Simulation summary

Crystal, Functional, Shortest nearest-neighbor distance across the interface [angstrom], Interfacial dipole [eV]
Fm-3m Ag(100) on F-43m CdSe(100), r2SCAN+rVV10, 2.74, -0.11